| crystal | symmetry | system | measured | theory | remark | result |
|---|---|---|---|---|---|---|
| In2Ga2PSb3 | Amm2 | Ge substituting for Ga (next to 4 Sb), 1 in 8 | - | r2SCAN | - | lattice constant a 4.374 Å; lattice constant b 8.781 Å; lattice constant c 12.41 Å; mean distance from the doped site to its 4 nearest neighbours 2.656 Å; change in volume per atom 0.715 % |
| γ-Y₂Si₂O₇ | P2₁/c | - | - | HSE06 | - | lattice constant a 4.709 Å; lattice constant b 10.83 Å; lattice constant c 5.592 Å |
| SrO2 | Cmcm | Rb substituting for Sr, 1 in 12 | - | r2SCAN | - | lattice constant a 5.258 Å; lattice constant b 8.182 Å; lattice constant c 4.943 Å; mean distance from the doped site to its 8 nearest neighbours 2.764 Å; change in volume per atom 1.989 % |
| CaIrO₄ | C2/c | - | - | r2SCAN | doubtful: the cell's symmetry or starting geometry may have kept it from a lower structure | lattice constant a 7.253 Å; lattice constant b 8.397 Å; β of the conventional cell 115.7 ° |
| ordered In₀.₈₇₅Ga₀.₁₂₅P | Fmm2 | tin substitutional on indium (site 1 of 3), site fraction 1/14 | - | r2SCAN | - | lattice constant a 8.366 Å; lattice constant b 16.56 Å; lattice constant c 11.63 Å; change in volume per atom 0.729 % |
| Si4C3Ge | Amm2 | Sb substituting for Ge, 1 in 4 | - | r2SCAN | - | lattice constant a 3.190 Å; lattice constant b 6.705 Å; lattice constant c 9.544 Å; mean distance from the doped site to its 4 nearest neighbours 2.421 Å; change in volume per atom 1.252 % |
| pyrite-type SnO2 | Pa-3 | Te substituting for Sn, 1 in 8 | - | r2SCAN | - | lattice constant a 5.141 Å; mean distance from the doped site to its 6 nearest neighbours 2.167 Å; change in volume per atom 2.347 % |
| In₅SnSb₃Te | P1 | - | - | r2SCAN | - | lattice constant a 6.593 Å; lattice constant b 8.067 Å; lattice constant c 8.076 Å; density 5.499 g/cm³; mean distance to the nearest neighbour 2.822 Å; mean distance from Sb to its 4 nearest neighbours 2.844 Å |
| WNiP | P31m | - | - | r2SCAN | - | lattice constant a 5.796 Å; lattice constant c 3.767 Å |
| Zr2Ag3 | P4/nmm | - | - | r2SCAN | - | lattice constant a 3.515 Å; lattice constant c 15.64 Å; density 8.700 g/cm³; mean distance to the nearest neighbour 2.897 Å; shortest distance between two atoms 2.853 Å |
| Y₃PO₃ | P-1 | - | - | r2SCAN | - | lattice constant a 3.700 Å; lattice constant b 6.660 Å; lattice constant c 10.33 Å |
| Mg₂CdHgSe₄ | I-42m | - | - | r2SCAN | - | lattice constant a 6.072 Å; lattice constant c 12.01 Å |
| CdSe | Pmmn | arsenic substitutional on selenium (site 1 of 2), site fraction 1/12 | - | r2SCAN | - | lattice constant a 4.361 Å; lattice constant b 13.48 Å; lattice constant c 6.395 Å; mean distance from the doped site to its 4 nearest neighbours 2.582 Å; change in volume per atom -0.208 % |
| LiHFeAsO₅ | P-1 | nitrogen substitutional on oxygen (site 4 of 5), site fraction 1/20 | - | r2SCAN | not the ground state | lattice constant a 5.275 Å; lattice constant b 5.453 Å; lattice constant c 7.404 Å; change in volume per atom -0.587 % |
| SrCuAs | I4₁md | lutetium substitutional on strontium, site fraction 1/10 | - | r2SCAN | - | lattice constant a 4.241 Å; lattice constant c 14.57 Å; mean distance from the doped site to its 12 nearest neighbours 3.146 Å; change in volume per atom -2.172 % |
| HfZrGe₂As₂ | P4mm | phosphorus substitutional on arsenic (5-fold site), site fraction 1/8 | - | r2SCAN | - | lattice constant a 3.664 Å; lattice constant c 8.304 Å; mean distance from the doped site to its 5 nearest neighbours 2.740 Å; change in volume per atom -0.622 % |
| Ti₂CoCu | P4mm | - | - | r2SCAN | - | lattice constant a 3.054 Å; lattice constant c 5.934 Å |
| HgBa2CuO4 | P4/mmm | Ag substituting for Cu, 1 in 4 | - | r2SCAN | - | lattice constant a 3.949 Å; lattice constant c 9.600 Å; mean distance from the doped site to its 4 nearest neighbours 2.093 Å; change in volume per atom 2.612 % |
| Mo3B2 | P4/mbm | Y substituting for Mo (12-fold site), 16.7% Y | - | r2SCAN | - | lattice constant a 6.180 Å; lattice constant c 3.195 Å; mean distance from the doped site to its 12 nearest neighbours 2.756 Å; change in volume per atom 7.416 % |
| MoRh₃Al₂ | P4/mmm | nickel substitutional on rhodium (13-fold site), site fraction 1/12 | - | r2SCAN | - | lattice constant a 2.865 Å; lattice constant c 9.897 Å; mean distance from the doped site to its 13 nearest neighbours 2.713 Å; change in volume per atom -0.624 % |
| Ti₂NbRh₃ | P4/mmm | - | - | r2SCAN | - | lattice constant a 2.942 Å; lattice constant c 10.42 Å; density 9.158 g/cm³; mean distance to the nearest neighbour 2.658 Å; shortest distance between two atoms 2.603 Å |
| Zr₃TiN | R-3m | oxygen substitutional on nitrogen, site fraction 1/7 | - | r2SCAN | - | lattice constant a 6.354 Å; lattice constant c 7.785 Å; mean distance from the doped site to its 6 nearest neighbours 2.264 Å; change in volume per atom -0.169 % |
| AlB2-type MgB2 | P6/mmm | Nb substituting for Mg, 25% Nb | - | r2SCAN | - | lattice constant a 3.066 Å; lattice constant c 3.460 Å; mean distance from the doped site to its 12 nearest neighbours 2.468 Å; change in volume per atom -1.633 % |
| FeZrF6 | Fm-3m | - | a = 8.086 Å (ordered ReO3 type, cubic, 298 K) | r2SCAN | - | lattice constant a 8.108 Å |